Relaxed structures from a DFT study of interstitial C at the Σ3 (111)[1-10] symmetric tilt grain boundary in CsCl-type NiAl

They can include metastable forms and reference structures, such as a clean host or a free molecule. Learned potentials proposed many of the starting structures, and made any amorphous part.

A slab (64 Al, 1 C and 64 Ni atoms), relaxed in r2SCAN with the first 20 atoms held:
129
Lattice="8.0999 0 0 4.05 7.0148 0 0 0 38.69" pbc="T T F"
Al 3.035 1.76 18.097
Al 7.085 1.76 18.097
Al 5.06 5.267 18.097
Al 9.11 5.267 18.097
Ni 5.06 2.929 18.69
Ni 9.11 2.929 18.69
Ni 7.085 6.436 18.69
Ni 11.135 6.436 18.69
Al 1.01 0.59 19.867
Al 5.06 0.59 19.867
Al 3.035 4.098 19.867
Al 7.085 4.098 19.867
Ni 5.06 2.929 21.057
Ni 9.11 2.929 21.057
Ni 7.085 6.436 21.057
Ni 11.135 6.436 21.057
Al 3.035 1.76 21.625
Al 7.085 1.76 21.625
Al 5.06 5.267 21.625
Al 9.11 5.267 21.625
Al 5.064 2.926 6.524
Al 9.113 2.926 6.524
Al 7.088 6.433 6.524
Al 11.138 6.433 6.524
Ni 1.014 0.584 7.367
Ni 5.064 0.584 7.367
Ni 3.039 4.092 7.367
Ni 7.088 4.092 7.367
Al 3.038 1.754 8.041
Al 7.088 1.754 8.041
Al 5.063 5.261 8.041
Al 9.113 5.261 8.041
Ni 5.063 2.923 8.956
Ni 9.113 2.923 8.956
Ni 7.088 6.43 8.956
Ni 11.138 6.43 8.956
Al 1.013 0.586 9.782
Al 5.063 0.586 9.782
Al 3.038 4.093 9.782
Al 7.088 4.093 9.782
Ni 3.038 1.756 10.591
Ni 7.088 1.756 10.591
Ni 5.063 5.263 10.591
Ni 9.113 5.263 10.591
Al 5.063 2.925 11.423
Al 9.113 2.925 11.423
Al 7.088 6.432 11.423
Al 11.138 6.432 11.423
Ni 1.013 0.589 12.27
Ni 5.063 0.589 12.27
Ni 3.038 4.097 12.27
Ni 7.088 4.097 12.27
Al 3.037 1.757 13.083
Al 7.087 1.757 13.083
Al 5.062 5.265 13.083
Al 9.112 5.265 13.083
Ni 5.062 2.925 13.886
Ni 9.112 2.926 13.887
Ni 7.087 6.433 13.886
Ni 11.137 6.433 13.886
Al 1.012 0.588 14.75
Al 5.061 0.588 14.75
Al 3.037 4.096 14.75
Al 7.086 4.096 14.75
Ni 3.036 1.758 15.569
Ni 7.086 1.758 15.569
Ni 5.061 5.265 15.569
Ni 9.111 5.265 15.569
Al 5.061 2.927 16.342
Al 9.111 2.927 16.342
Al 7.086 6.435 16.342
Al 11.136 6.435 16.342
Ni 1.011 0.59 17.282
Ni 5.061 0.59 17.284
Ni 3.035 4.098 17.283
Ni 7.085 4.098 17.283
Ni 1.008 0.589 22.468
Ni 5.061 0.59 22.46
Ni 3.036 4.099 22.46
Ni 7.086 4.098 22.455
Al 5.064 2.93 23.398
Al 9.115 2.931 23.395
Al 7.09 6.438 23.395
Al 11.139 6.438 23.402
Ni 3.038 1.76 24.159
Ni 7.094 1.763 24.153
Ni 5.068 5.272 24.152
Ni 9.12 5.272 24.152
Al 1.01 0.59 25.003
Al 5.069 0.595 24.993
Al 3.044 4.102 24.992
Al 7.092 4.102 24.983
Ni 5.076 2.939 25.843
Ni 9.117 2.93 25.836
Ni 7.09 6.442 25.836
Ni 11.138 6.438 25.864
Al 3.04 1.762 26.632
Al 9.116 5.27 26.642
Al 7.093 1.76 26.657
Al 5.065 5.273 26.657
Ni 1.01 0.59 27.504
Ni 5.061 0.585 27.481
Ni 3.032 4.1 27.48
Ni 7.099 4.105 27.451
Al 5.08 2.941 28.302
Al 9.108 2.929 28.313
Al 7.085 6.434 28.313
Al 11.149 6.445 28.339
Ni 3.042 1.763 29.047
Ni 9.126 5.276 29.12
Ni 7.114 1.737 29.162
Ni 5.055 5.304 29.163
Al 5.068 0.598 29.941
Al 3.045 4.1 29.94
Al 7.072 4.09 29.901
Al 1.059 0.619 30.053
Ni 5.036 2.914 30.763
Ni 9.111 3.03 30.773
Ni 7.175 6.385 30.773
Ni 11.181 6.462 30.836
Ni 2.852 1.653 31.453
Al 7.2 1.801 31.679
Al 5.154 5.346 31.68
Al 9.255 5.35 31.727
Ni 7.238 4.185 32.198
Ni 5.068 0.822 32.258
Ni 3.239 3.989 32.256
C 4.016 2.326 32.597
Al 5.551 3.212 33.397

A slab (64 Al and 64 Ni atoms), relaxed in r2SCAN with the first 20 atoms held:
128
Lattice="8.0999 0 0 4.05 7.0148 0 0 0 38.69" pbc="T T F"
Al 3.035 1.76 18.097
Al 7.085 1.76 18.097
Al 5.06 5.267 18.097
Al 9.11 5.267 18.097
Ni 5.06 2.929 18.69
Ni 9.11 2.929 18.69
Ni 7.085 6.436 18.69
Ni 11.135 6.436 18.69
Al 1.01 0.59 19.867
Al 5.06 0.59 19.867
Al 3.035 4.098 19.867
Al 7.085 4.098 19.867
Ni 5.06 2.929 21.057
Ni 9.11 2.929 21.057
Ni 7.085 6.436 21.057
Ni 11.135 6.436 21.057
Al 3.035 1.76 21.625
Al 7.085 1.76 21.625
Al 5.06 5.267 21.625
Al 9.11 5.267 21.625
Al 5.06 2.925 6.524
Al 9.11 2.925 6.525
Al 7.085 6.432 6.525
Al 11.135 6.432 6.525
Ni 1.01 0.583 7.368
Ni 5.06 0.583 7.368
Ni 3.035 4.09 7.368
Ni 7.085 4.09 7.368
Al 3.035 1.753 8.041
Al 7.085 1.753 8.041
Al 5.06 5.26 8.041
Al 9.11 5.26 8.041
Ni 5.06 2.921 8.957
Ni 9.11 2.921 8.957
Ni 7.085 6.429 8.957
Ni 11.135 6.429 8.957
Al 1.01 0.585 9.782
Al 5.06 0.585 9.782
Al 3.035 4.092 9.782
Al 7.085 4.092 9.782
Ni 3.035 1.755 10.592
Ni 7.085 1.755 10.592
Ni 5.06 5.262 10.592
Ni 9.11 5.262 10.592
Al 5.06 2.924 11.423
Al 9.11 2.924 11.423
Al 7.085 6.431 11.423
Al 11.135 6.431 11.423
Ni 1.01 0.588 12.27
Ni 5.06 0.589 12.27
Ni 3.035 4.096 12.271
Ni 7.085 4.096 12.271
Al 3.035 1.757 13.084
Al 7.085 1.757 13.084
Al 5.06 5.264 13.084
Al 9.11 5.264 13.084
Ni 5.06 2.925 13.887
Ni 9.11 2.925 13.886
Ni 7.085 6.432 13.886
Ni 11.135 6.432 13.886
Al 1.01 0.588 14.751
Al 5.06 0.588 14.751
Al 3.035 4.095 14.751
Al 7.085 4.095 14.751
Ni 3.035 1.757 15.569
Ni 7.085 1.757 15.569
Ni 5.06 5.264 15.569
Ni 9.11 5.264 15.569
Al 5.06 2.927 16.342
Al 9.11 2.927 16.342
Al 7.085 6.434 16.342
Al 11.135 6.434 16.342
Ni 1.01 0.59 17.283
Ni 5.06 0.59 17.284
Ni 3.035 4.098 17.283
Ni 7.085 4.098 17.283
Ni 1.009 0.589 22.469
Ni 5.061 0.588 22.458
Ni 3.034 4.099 22.459
Ni 7.088 4.099 22.457
Al 5.059 2.927 23.391
Al 9.109 2.925 23.399
Al 7.083 6.435 23.399
Al 11.134 6.434 23.401
Ni 9.108 5.264 24.146
Ni 3.029 1.754 24.159
Ni 7.087 1.756 24.155
Ni 5.059 5.268 24.154
Al 1.006 0.586 25.01
Al 5.06 0.589 24.99
Al 3.035 4.097 24.99
Al 7.086 4.097 24.986
Ni 5.067 2.932 25.82
Ni 9.11 2.923 25.846
Ni 7.081 6.439 25.845
Ni 11.131 6.433 25.855
Al 3.032 1.757 26.649
Al 9.11 5.266 26.637
Al 7.091 1.753 26.657
Al 5.059 5.274 26.656
Ni 1.012 0.59 27.523
Ni 5.058 0.574 27.47
Ni 3.021 4.102 27.47
Ni 7.106 4.109 27.457
Al 5.076 2.936 28.238
Al 9.102 2.912 28.335
Al 7.068 6.436 28.334
Al 11.14 6.438 28.335
Ni 3.043 1.762 29.109
Ni 9.098 5.257 29.11
Ni 7.103 1.723 29.165
Ni 5.04 5.297 29.164
Al 5.028 0.575 29.908
Al 3.008 4.074 29.908
Al 7.077 4.092 29.907
Al 1.067 0.621 30.132
Ni 5.046 2.918 30.606
Ni 9.076 2.968 30.834
Ni 7.104 6.383 30.832
Ni 11.093 6.408 30.816
Ni 3.05 1.766 31.539
Al 7.11 1.703 31.673
Al 9.052 5.231 31.721
Al 5.026 5.313 31.672
Ni 5.045 0.569 32.181
Ni 6.961 4.023 32.21
Ni 3.01 4.091 32.181
Al 4.876 2.82 32.957
